monoclinic HfO2 in P21/c, Ba on Hf's site next to a vacancy of O, charge +1, spin 1/2, on the O site with 3 Hf at a mean 2.08 Å, about C1 symmetry, nucleus: Ba with 8 O at 2.40 to 3.35 Å, part of the defect, 2.42 Å from the atom with the most spin by HSE (remark: this charge is never the stable one) → quadrupole coupling constant eQV_zz/h of ¹³⁷Ba -162 MHz, asymmetry parameter η 0.69, net unpaired spin inside the atomic Voronoi polyhedron 0.033 electrons, s contribution to the site's PAW-sphere spin magnetisation 0.002 electrons, local p-channel spin population (PAW-sphere projection) 0.023 electrons, d-orbital spin population in the atom's PAW sphere 0.011 electrons